DFT results

hexagonal In2O5Zn2 (No. 194) was studied in r2SCAN meta-GGA, where its static k value equals 13.9.
monoclinic F2MnS6 (No. 12) was studied in r2SCAN+rVV10 and HSE06, where its static k value equals 7.1.